Calculated properties

Within r2SCAN ΔSCF, an O atom (neighbours Ga at 1.84 Å (which has 4 O), Zn at 1.91 Å (4 O), Zn at 1.97 Å (5 O), In at 2.63 Å (4 O); H at 2.05 Å; 2.05 Å from the defect) at an O vacancy holding one H (charge -1; as H on metal; the missing O was bonded to 1 In, 2 Ga and 1 Zn; nearest metals Zn at 1.6 Å, In at 2.0 Å, Ga at 2.3 Å, In at 3.2 Å and Ga at 3.4 Å) in low-density a-InGaZnO<sub>4</sub> (ρ = 5.24 g/cm³) (remark: not checked against measurements; a learned potential made the glass; it may ionize in a larger cell; metals trap two of the electrons, and in HSE06 such forms are almost never as stable as charge +1; without the cell's charged background, about 0.2 eV higher per unit of positive charge) is found to have a ΔBE(O 1s) relative to the O mean in the defect-free film of -0.47 eV.